Simulation summary

According to r2SCAN meta-GGA, He trapped at a vacancy of Al in Ru2Al3 [I4/mmm] (the lowest of the inequivalent Al sites, He next to 9 Al and 5 Ru) has a Bader charge of He of -0.12 e and a Bader volume of He of 5.3 Å³.

At the r2SCAN+rVV10 level, one He atom in La₂Si₂O₇ glass (at one cell's bottleneck, in a ring of 3 La, 1 Si and 4 O atoms, centred 1.54 Å from the nearest atom of the undisturbed glass, closest contact He to O 2.30 Å, at the transition state) (remark: a learned potential made the glass; bonds of the glass change) shows a Bader charge of He of -0.03 e, a largest displacement of an atom of the glass of 0.84 Å and a strain energy of the glass of 0.33 eV.